Calculated properties

crystal & symmetry & method & result \\
\hline
F7Rb3Zn & P4/mbm, no. 127 & hybrid DFT (HSE06) & calculated minimum direct energy gap 0.34 eV \\
In3N2Y9 & P-3m1, no. 164 & DFT (r2SCAN) & number of electrons per f.u. not assigned to any atom 0.62 \\
Ga2SeTe3Zn & P1, no. 1 & r2SCAN+rVV10 & Te 5s-band center vs. VBM (occupied states) -10.92 eV; 5p-projected electron count per Te site in the occupied bands 4.4; Te 5p-band center vs. VBM (occupied states) -2.38 eV; 4p-projected electron count per Se site in the occupied bands 4.6; Se 4p-band center vs. VBM (occupied states) -2.93 eV \\
Pd3RhSb4Sr2 & P-4m2, no. 115 & DFT (r2SCAN) & formation energy -0.80 eV atom⁻¹ \\
AlMg3Sr & P21/m, no. 11 & DFT (r2SCAN) & absorption cross section per unit volume of a small sphere in water from 400 to 700 nm 14 μm²/μm³; absorption cross section per unit volume of a small sphere in water from 700 to 1350 nm 4.9 μm²/μm³ \\
CrKO3Rb & P-1, no. 2 & r2SCAN+U & TMF 128 K; Curie-Weiss temperature θCW 128 K; width of the magnon spectrum 66 meV \\
La2O18Te6W & P3c1, no. 158 & r2SCAN+rVV10 & shortest W–O distance 1.78 angstrom; shortest Te–O distance 1.85 angstrom; shortest La–O distance 2.48 angstrom \\
C7H12O4 & P-1, no. 2 & hybrid DFT (HSE06) & calculated band gap Eg 5.58 eV \\
In3SrZn & I4mm, no. 107 & DFT (r2SCAN) & elastic stiffness constant C11 76.7 GPa; elastic stiffness constant C12 27.6 GPa; elastic stiffness constant C13 29.4 GPa; elastic stiffness constant C33 99.0 GPa; elastic stiffness constant C44 30.5 GPa; elastic stiffness constant C66 27.1 GPa \\
Zr4Fe7Ge6 & Im-3m & DFT (r2SCAN) & average Bader charge of Zr 1.53 e; average Bader charge of Fe -0.14 e; average Bader charge of Ge -0.85 e \\
P5Sr8 & C2/m, no. 12 & r2SCAN+rVV10 & shortest Sr–P distance 2.89 angstrom \\
O3OsPb & Fd-3m, no. 227 & DFT (r2SCAN) & Pb 6s contribution to N(EF) in states per eV per Pb atom 0.040; Pb 6p contribution to N(EF) in states per eV per Pb atom 0.33; Os 5d contribution to N(EF) in states per eV per Os atom 1.42; O 2p contribution to N(EF) in states per eV per O atom 0.16 \\
BaI6In2Mn & R3, no. 146 & r2SCAN+U+rVV10 & volume 43.2 A^3/atom \\
CrIr9W2 & P4/mmm, no. 123 & DFT (r2SCAN) & volume 14.3 A^3/atom \\
C12H9NO3 & P-1, no. 2 & r2SCAN+rVV10 shifted to the HSE06 gap & calculated absorption edge offset above Eg 0.05 eV; optical absorption edge at 10 μm⁻¹ (direct transitions only) 3.77 eV; 589 nm absorption coefficient due to k-conserving transitions 0.00 per μm; photovoltaic efficiency limit of a 0.5 μm film from direct optical transitions 11.0 % \\
HfI6Ru & P-31m, no. 162 & r2SCAN+rVV10 & average electron effective mass 1.40 m_e \\